Simulation summary

Task: estimate the r2SCAN molecular dynamics result for one impact of a neutral 15 eV Ar atom on bare amorphous Al2O3 (incident along the normal, aimed at a point 0.1 Å from the highest atom, which is O, on a line that passes 0.10 Å from O at the top and 1.49 Å from Al 0.5 Å below the top, slab at 0 K) (remark: not checked against measurements; one trajectory, not a mean; a learned potential made the glass).
Answer: angle between the outgoing direction of the reflected Ar and the surface normal 41 deg and angular deflection of the scattered argon from its initial direction 139 deg

Q: What does r2SCAN molecular dynamics give for one impact of a neutral 25 eV Ar atom on silanol-bearing (4.9 single SiOH per nm²) α-cristobalite SiO2(101) given 2.5 HCl per nm² (incident along the normal, on a line that passes 1.64 Å from O 0.3 Å below the top and 1.97 Å from H at the top, slab at 0 K) (remark: not checked against measurements; one trajectory, not a mean)?
A: The angle between the outgoing direction of the reflected Ar and the surface normal is 50 deg and the angular deflection of the scattered argon from its initial direction is 130 deg.

Task: estimate the r2SCAN molecular dynamics result for one impact of a neutral 25 eV Ar atom on fluorinated monoclinic HfO2(-111), with 18.3 F per nm², after adding 3.1 HF per nm² (incident along the normal, aimed at a point 0.1 Å from the highest Hf atom, on a line that passes 0.82 Å from F 1.7 Å above the top and 0.10 Å from Hf at the top, slab at 0 K) (remark: not checked against measurements; one trajectory, not a mean).
Answer: angle between the outgoing direction of the reflected Ar and the surface normal 72 deg and angular deflection of the scattered argon from its initial direction 108 deg